DFT results

Calculations on H2S adsorbed on α-cristobalite SiO2(101) with 4.9 Si-H per nm² (coverage 0.61 per nm², intact) with RPA@PBEsol//r2SCAN+rVV10 (remark: not checked against measurements) yield an E_ad (negative values indicate attraction to the surface) of -0.14 eV.

With r2SCAN+rVV10//rev-vdW-DF2, we obtain for Al(C2H5)3 adsorbed on Al-terminated θ-CuAl2(001) (remark: the same calculation in rev-vdW-DF2 missed its lab check) an adsorption energy, with more negative values meaning stronger binding of -1.34 eV and a reaction energy of formation from solid aluminum, gaseous CH₄ and gaseous H₂ of 3.54 eV.

With CCSD(T)-corrected RPA+rSE//r2SCAN+rVV10, we obtain for CF₂ on 1 ML H-capped Si(111) (one H atop each top Si) (molecularly adsorbed at 0.87 per nm²) (remark: not checked against measurements; at best metastable, as a reacted form is lower in r2SCAN+rVV10) an E_ad (negative values indicate attraction to the surface) of -0.09 eV.

Calculations on GaCl₃ on hydroxylated β-Ga₂O₃(010) (5.8 terminal and 5.8 bridging OH per nm²) (molecularly adsorbed at 0.73 per nm²) with rev-vdW-DF2//r2SCAN+rVV10 (remark: not checked against measurements; counts from the monomer, though the vapour can be largely dimers) yield an E_ad (negative values indicate attraction to the surface) of -1.68 eV.

Calculations on atomic Cl adsorbed on bare monoclinic HfO2(001) (coverage 0.95 per nm²) with RPBE-D3//r2SCAN+rVV10 (remark: not checked against measurements; the surface is metastable, as it has a lower form; a bond of the surface opens) yield an E_ad (negative values indicate attraction to the surface) of -1.83 eV and an adsorption energy using one-half the total energy of free Cl₂ as the zero of -0.53 eV.

With rev-vdW-DF2, we obtain for NMe3 adsorbed on Ir(111), with a quarter layer of O in fcc hollows (2×2) (coverage 0.98 per nm², intact) (remark: not checked against measurements) an E_ad (negative values indicate attraction to the surface) of -1.40 eV.

With rev-vdW-DF2, we obtain for 1,3-cyclohexadiene adsorbed on Mo(321) (chd: 1,3-cyclohexadiene) (remark: this method missed its lab check) an adsorption energy, with more negative values meaning stronger binding of -2.97 eV and an energy of formation from CH₄(g) and H₂(g) of 3.58 eV.

Calculations on EtOH adsorbed on bare AlN(10-10) (molecularly adsorbed at 1.08 per nm²) with r2SCAN+rVV10 (remark: not checked against measurements; at best metastable, as a reacted form is lower in r2SCAN+rVV10) yield an E_ad (negative values indicate attraction to the surface) of -1.75 eV.

With ωB97M-V//r2SCAN+rVV10, we obtain for ClF₃ adsorbate on NH₂/NH-terminated β-Si₃N₄(0001) (6.0 NH₂ nm⁻², 6.0 NH nm⁻²) (molecularly adsorbed at 0.67 per nm²) (remark: not checked against measurements; at best metastable, as a reacted form is lower in r2SCAN+rVV10) an E_ad (negative values indicate attraction to the surface) of -0.77 eV.

Calculations on adsorbed HCHO on a bare α-Al₂O₃ (0001) surface (molecularly adsorbed at 0.73 per nm²) with r2SCAN+rVV10 yield an E_ad (negative values indicate attraction to the surface) of -1.72 eV.

Calculations on benzene adsorbed on 4H-SiC(0001), with one OH on each top Si atom (coverage 1.02 per nm², intact) with r2SCAN+rVV10 (remark: not checked against measurements; an idealized termination) yield an E_ad (negative values indicate attraction to the surface) of -0.45 eV.

With rev-vdW-DF2, we obtain for AlH3(N(CH3)3) adsorbed on Al/Sc-terminated Al3Sc(111) precovered with 10.3 Sc per nm² (cell cross-section 1.16 nm^2) (remark: this method missed its lab check on clean surfaces; it may split as it lands) an adsorption energy, with more negative values meaning stronger binding of -2.72 eV.

Calculations on Mo(NtBu)2(NMe2)2 adsorbed on TiN(111), with a full layer of O in the places of the next N (molecularly adsorbed at 0.68 per nm²) with rev-vdW-DF2 (remark: not checked against measurements; an idealized termination; a bond of the surface opens) yield an E_ad (negative values indicate attraction to the surface) of -1.72 eV.

With RPBE-D3//r2SCAN+rVV10, we obtain for OH adsorbed on hydroxylated monoclinic ZrO2(-111), with 4.5 bridging OH per nm² (molecularly adsorbed at 0.75 per nm²) (remark: not checked against measurements) an E_ad (negative values indicate attraction to the surface) of -1.35 eV.

With r2SCAN+rVV10, we obtain for SiHCl3 adsorbed on Ge(100)-(2×1), with one H on each dimer atom (coverage 0.78 per nm², intact) (remark: not checked against measurements) an E_ad (negative values indicate attraction to the surface) of -0.32 eV.

Calculations on Hf(NMe2)4 adsorbed on bare cubic TaN(100), distorted (coverage 0.65 per nm², intact) with RPA@PBEsol//r2SCAN+rVV10 (remark: not checked against measurements; the thin slab distorts; the surface is metastable, as it has a lower form) yield an E_ad (negative values indicate attraction to the surface) of -3.56 eV.

With HSE06-D3//r2SCAN+rVV10, we obtain for SiMe3(NHSiMe3) adsorbed on bare anatase TiO2(101) (molecularly adsorbed at 0.52 per nm²) (remark: not checked against measurements) an E_ad (negative values indicate attraction to the surface) of -1.32 eV.

Calculations on HCOOH adsorbed on the Rh(211) surface with optB88-vdW//rev-vdW-DF2 (remark: the same calculation in rev-vdW-DF2 missed its lab check) yield an adsorption energy, with more negative values meaning stronger binding of -1.03 eV and a reaction energy to form it from the gases H₂O, CH₄ and H₂ of 0.88 eV.

Calculations on Hf(NEtMe)4 adsorbed on Si0.5Ge0.5(100)-(2×1), with one Cl on each dimer atom (coverage 0.41 per nm², intact) with HSE06-D3//r2SCAN+rVV10 (remark: not checked against measurements; the gap nearly closes, so it's sensitive to the cell and method; one random arrangement of the alloy) yield an E_ad (negative values indicate attraction to the surface) of -0.72 eV.

With RPBE//rev-vdW-DF2, we obtain for 1,3-cyclohexadiene adsorbed on Cu(111) (chd: 1,3-cyclohexadiene) (remark: the same calculation in rev-vdW-DF2 missed its lab check) an adsorption energy, with more negative values meaning stronger binding of 0.54 eV and an energy of formation from CH₄(g) and H₂(g) of 7.80 eV.